Ru(0001) (clean surface), reaction Hf(NO3)4 → HfN4O12* (with its ring open) at a full inhibitor layer of butanethiol (bound by BuSH → C4H9S* + ½ H2; 5.7 per nm²), 1.57 nm² supercell
functional: r2SCAN+rVV10
remark: not checked against measurements; a product has no bond to the surface, and might desorb; the inhibitors move aside, over an unknown barrier
reaction energy from the separated reactants to the adsorbed products: -0.93 eV

AlH2(N(CH3)2)* → AlH2* + N(CH3)2* on the Mo(110) surface
functional: optB88-vdW//rev-vdW-DF2
remark: this method puts whole depositions too far uphill
reaction energy for separately adsorbed reactants and products: -0.02 eV